Simulation summary

PBEsol on r²SCAN geometries predicts that Ti on W's site in amorphous W50Si20N30 (mean over sites) (remark: not checked against measurements; a learned potential made the glass; some hops don't start from their lowest state; sites were chosen for an easy hop of the host's atom) has an E_b(solute–V_W), neighbouring pair, positive for attraction of 0.19 eV and a difference in vacancy-mediated diffusion activation energy from W self-diffusion, taken as barrier difference less vacancy binding energy of -0.68 eV.